| Compound | Space group | System | Functional | Remark | Surface energy per unit area [J/m2] |
|---|---|---|---|---|---|
| PbSnSe2 | R-3m | (11-20) surface, 8.5 Å film | PET-OMAD-S (machine-learned potential) | - | 0.3 |
| B2 LiAg | - | (110) surface plane, t_film = 6.7 Å | GGA-PBE | - | 0.6 |
| orthorhombic CaCdS2O8 | Amm2, no. 38 | (010) surface plane, t_film = 10.4 Å | revPBE+D3 | doubtful: it includes the strain energy of another functional's geometry | 0.5 |
| hcp Hf | - | (10-10) surface plane, t_film = 11.1 Å | GGA-PBE | - | 1.9 |
| tetragonal VMnP | P4/nmm, no. 129 | (100) surface plane, t_film = 6.9 Å | GGA-PBE | doubtful | 2.1 |
| hexagonal CsLiS | P6_3/mmc, no. 194 | (11-20) surface plane, t_film = 6.4 Å | PET-OMAD-S (machine-learned potential) | - | 0.3 |
| RuFe2Ni | P4/mmm | (110) surface, 8.4 Å film | r²SCAN | doubtful: it includes the strain energy of another functional's geometry | 2.2 |
| monoclinic Mg2ZnSi2 | P2/c, no. 13 | (001) surface plane, t_film = 10.0 Å | GGA-PBE | doubtful: it includes the strain energy of another functional's geometry | 0.8 |